DFT results

According to HSE06 (relaxed in HSE06), a +2 charged peroxide defect (self-trapped holes) in amorphous indium gallium zinc oxide (In:Ga:Zn = 1:1:2) (on atoms within a few Å of an O site at the top of the valence band, originally bonded to Zn at 1.95 Å, Zn at 2.02 Å, In at 2.12 Å, In at 2.35 Å, Fermi level at the conduction band minimum, against the perfect film) (remark: a learned potential made the glass; not checked against measurements, and a related check on crystals missed; one site in one model) has a formation energy in charge state +2 of 3.95 eV.

At the optB88-vdW//rev-vdW-DF2 level, CH3NH adsorbed on the Mo(111) surface (remark: the same calculation in rev-vdW-DF2 missed its lab check) shows a formation energy E_f with respect to gaseous CH4, NH3 and H2 of -0.38 eV.

At the rev-vdW-DF2 level, CNCO adsorbed on the Ru(10-15) surface (remark: this method missed its lab check) shows a formation energy relative to CH4(g), NH3(g), H2O(g) and H2(g) of 2.94 eV.

According to optB88-vdW//rev-vdW-DF2, CH3C(C)CH2 adsorbed on the (10-12) facet of TaSi2 with Si as the terminating layer (remark: the same calculation in rev-vdW-DF2 missed its lab check; the surface itself rearranges) has a formation energy ΔEf with respect to gaseous CH4 and H2 of 3.00 eV.

According to RPBE//rev-vdW-DF2, surface-bound SiH3SiH2 on (210)-oriented TiSi (silicon termination, axial lengths b < c < a) (remark: the same calculation in rev-vdW-DF2 missed its lab check) has a formation energy ΔEf with respect to gaseous SiH4 and H2 of -0.88 eV.

According to HISS, P_In point defect close to the Al2O3/InP(001) interface, In-terminated on the InP side (0.9 Å into the InP from interface 1, the upper cation-terminated (001) face of InP against Al2O3, at a site bonded to 3 O + 2 P, Fermi level at the VBM of InP, against black P and tetragonal In) (remark: one site in one model; a hybrid's energy for a metal is a doubtful reference; not checked against measurements) has a defect formation energy in charge state 0 of 3.03 eV and a defect formation energy in charge state -1 of 4.21 eV.

At the HISS level, near-interfacial V_O in an amorphous SiO2/InGaZnO4 bilayer, both layers amorphous (site with 1 Ga, 1 In and 1 Zn neighbors in amorphous InGaZnO4, 2.2 Å away from interface 1, electron chemical potential at the a-InGaZnO4 VBM, with respect to O2 molecules) (remark: one site in one model; not checked against measurements) shows a defect formation energy in charge state +1 of 1.53 eV and a defect formation energy in charge state 0 of 3.87 eV.

According to DFT-r2SCAN, an interstitial N2 molecule in amorphous In-Ga-Zn oxide (In:Ga:Zn = 1:4:1) (at a site beside a void where it rests at charge 0 as an N2 molecule, with N bonded to no metal, and N bonded to no metal, Fermi level at the conduction band minimum, against N2 gas) (remark: a learned potential made the glass; not checked against measurements; without dispersion; one site in one model) has a formation energy in charge state 0 of 1.47 eV.

At the RPBE//rev-vdW-DF2 level, MoO2(HCl)(NH) adsorbed on the Mo/N-terminated (001) surface of β-Mo2N (remark: the same calculation in rev-vdW-DF2 missed its lab check; some starts fell apart, so it may be short-lived) shows a formation energy E_f with respect to solid molybdenum and gaseous HCl, NH3, H2O and H2 of -1.44 eV.

At the DD-PBE0 level, nitrogen substituting for oxygen in amorphous gallium zinc oxide with Ga:Zn = 5:1 (O position with first-shell Ga at 1.80, 1.83 Å and Zn at 2.03 Å in the undefected host, EF at the CB minimum, (1/2)N2 and (1/2)O2 as energy references) (remark: a learned potential made the glass; not checked against measurements, and a related check on crystals missed; one site in one model) shows a formation energy in charge state +1 of 6.94 eV and a formation energy in charge state -1 of 2.93 eV.

According to HSE06 (relaxed in HSE06), the fluorine-on-oxygen substitutional defect in InGaZnO4 (amorphous, 3 K/ps cooling) (mean over sites, EF = E_CBM, vs. ½F2 and ½O2) (remark: a learned potential made the glass; not checked against measurements; some sites trap no further electrons) has a formation energy in charge state +1 of -0.69 eV.

At the DFT-r2SCAN level, near-interfacial V_O in an amorphous ZrO2/Al2O3 bilayer, both layers amorphous (5.7 Å deep in amorphous ZrO2 measured from interface 1, site bonded to 3 Zr atoms, Fermi level at its own VBM, O2 molecules as reservoir) (remark: one site in one model; not checked against measurements) shows a defect formation energy in charge state +1 of 2.50 eV and a defect formation energy in charge state 0 of 6.14 eV.

At the rev-vdW-DF2 level, CCC adsorbed on Si-terminated tetragonal MoSi2(112) (remark: this method missed its lab check; the surface itself rearranges) shows a formation energy ΔEf with respect to gaseous CH4 and H2 of 5.19 eV.

At the DD-PBE0 level, interstitial O in amorphous In-Ga-Zn-O with an In:Ga:Zn atomic ratio of 4:2:3 (at a site where it rests at charge 0 as a peroxide ion, with O bonded to In at 2.12 Å, In at 2.20 Å, In at 2.55 Å, and O bonded to Zn at 1.94 Å, In at 2.18 Å, Ga at 2.23 Å, Fermi level at the conduction band minimum, against ½O2) (remark: a learned potential made the glass; not checked against measurements, and a related check on crystals missed; a single hole may be bound too weakly; one site in one model; includes a lasting rearrangement of the glass) shows a formation energy in charge state -1 of 0.11 eV.

At the optB88-vdW//rev-vdW-DF2 level, CH2CHCH adsorbed on the Ir(211) surface (remark: the same calculation in rev-vdW-DF2 missed its lab check) shows a formation energy ΔEf with respect to gaseous CH4 and H2 of 1.52 eV.

At the optB88-vdW//rev-vdW-DF2 level, Co(cyclo[C(CHCH3)CHCHCHCH])(EtCp) adsorbed on Si-terminated CoSi2(111) precovered with 16.1 Si per nm² (lateral cell area: 1.49 nm²) (remark: the same calculation in rev-vdW-DF2 missed its lab check on clean surfaces) shows a formation energy (reference species: Co(s), CH4(g), H2(g)) of 12.79 eV and an adsorption energy penalty vs. the clean surface (positive = weaker binding) of -0.16 eV.

According to DFT-HSE06, interstitial hydrogen close to the interface of SiO2 with the (1-100) face of 4H-SiC (0.1 Å into the 4H-SiC from interface 1, bonded to 1 O at charge +1, bonded to 1 O at charge -1, Fermi level at the VBM of 4H-SiC, against H2 molecules) (remark: one site in one model; its depth differs with its charge; not checked against measurements) has a defect formation energy in charge state +1 of -1.12 eV.

At the RPBE//rev-vdW-DF2 level, CH3CCH3 adsorbed on the W(110) surface (remark: the same calculation in rev-vdW-DF2 missed its lab check) shows a formation energy ΔEf with respect to gaseous CH4 and H2 of 2.79 eV.

At the DFT-r2SCAN level, an O vacancy near the interface of amorphous HfO2 on amorphous Al2O3 (3.0 Å into the amorphous HfO2 from interface 2, at a site bonded to 2 Hf, Fermi level at the VBM of amorphous HfO2, against O2 molecules) (remark: one site in one model; a lower structure may be missing; not checked against measurements) shows a defect formation energy in charge state +2 of 0.47 eV.

According to rev-vdW-DF2, atomic Si adsorbed on Ni-terminated δ-Ni2Si(100) (axes b < a < c) (remark: this method missed its lab check; the surface itself rearranges) has a formation energy ΔEf with respect to gaseous SiH4 and H2 of -0.67 eV.

According to DD-PBE0, interstitial O in amorphous In-Ga-Zn-O with an In:Ga:Zn atomic ratio of 2:1:1 (at a site where it rests at charge 0 as a peroxide ion, with O bonded to In at 2.18 Å, Ga at 2.19 Å, In at 2.24 Å, and O bonded to In at 2.11 Å, Fermi level at the conduction band minimum, against ½O2) (remark: a learned potential made the glass; not checked against measurements, and a related check on crystals missed; one site in one model) has a formation energy in charge state 0 of 0.87 eV and a formation energy in charge state -2 of -1.44 eV.

According to r2SCAN+rVV10//rev-vdW-DF2, Ni(CH2CHCH2)Cp adsorbed on Al/Ni-terminated NiAl(110) precovered with 0.6 Ni(Cp) per nm² (lateral cell area: 1.64 nm²) (remark: the same calculation in rev-vdW-DF2 missed its lab check on clean surfaces) has a formation energy (against Ni(CH2CHCH2)Cp(g)) of -0.77 eV.

At the rev-vdW-DF2 level, Ni(cyclo[CCHCHCHCH]) adsorbed on Si-terminated NiSi2(111) (remark: this method missed its lab check; some starts fell apart, so it may be short-lived) shows a formation energy (reference species: Ni(s), CH4(g), H2(g)) of 5.03 eV.

According to HSE06 (relaxed in HSE06), interstitial Cl in non-crystalline In-Zn oxide of metal ratio In:Zn = 5:1 (at a site where it rests at charge -1 as a chloride ion, with Cl bonded to Zn at 2.41 Å, Zn at 2.42 Å, In at 2.83 Å, Fermi level at the conduction band minimum, against ½Cl2) (remark: a learned potential made the glass; not checked against measurements; one site in one model) has a formation energy in charge state -1 of -0.85 eV.

At the DFT-r2SCAN level, interstitial F in non-crystalline Ga2O3 (fluoride site in the -1 state, F bound to 2 Ga (2.07, 2.18 Å), EF at the CB edge, ref. ½F2) (remark: a learned potential made the glass; not checked against measurements; one site in one model) shows a formation energy in charge state -1 of -3.52 eV.

At the rev-vdW-DF2 level, SiI2OC(CH3)(CHC(CH3)(O)) adsorbed on Si-terminated PtSi(011) (axes b < a < c) (remark: this method missed its lab check) shows an E_f vs. CH4(g), H2O(g), SiH4(g), HI(g) and H2(g) of 0.23 eV.

At the RPBE//rev-vdW-DF2 level, SiClF2/t-WSi2(112) (Si-terminated) (remark: the same calculation in rev-vdW-DF2 missed its lab check) shows a formation energy relative to HF(g), SiH4(g), HCl(g) and H2(g) of -3.51 eV.

According to RPBE//rev-vdW-DF2, CH3CHCHC adspecies on the Al termination of CuAl2(001) (theta phase) (remark: the same calculation in rev-vdW-DF2 missed its lab check) has a formation energy ΔEf with respect to gaseous CH4 and H2 of 4.66 eV.

According to RPBE//rev-vdW-DF2, CH3CCH3 adsorbed on N/Ti-terminated TiN(100) (remark: the same calculation in rev-vdW-DF2 missed its lab check) has a formation energy ΔEf with respect to gaseous CH4 and H2 of 4.22 eV.

According to rev-vdW-DF2, Al(EtCp)I adsorbed on Al/Co-terminated CoAl(110) (remark: this method missed its lab check) has a ΔE_form (ref. Al(s), CH4(g), HI(g), H2(g)) of 2.91 eV.

According to HSE06 (relaxed in HSE06), F on O's site in amorphous In-Ga-Zn oxide (In:Ga:Zn = 2:3:1) (at an O site originally bonded to Ga at 1.84 Å, Ga at 1.87 Å, In at 2.07 Å, Fermi level at the conduction band minimum, against ½F2 and ½O2) (remark: a learned potential made the glass; not checked against measurements; one site in one model; includes a lasting rearrangement of the glass; the glass itself moved as HSE06 relaxed it) has a formation energy in charge state -1 of 0.83 eV.

According to HISS, near-interfacial H_i defect in an a-ZrO2/a-SiO2 stack (on the a-SiO2 side, 1.3 Å from interface 1, bonds: 1 O at charge +1, 1 Si at charge -1, Fermi level at the valence band maximum of a-ZrO2, chemical potential from H2 molecules) (remark: one site in one model; the H stays a proton, with its electrons on the stack's own atoms; not checked against measurements) has a defect formation energy in charge state 0 of 1.93 eV.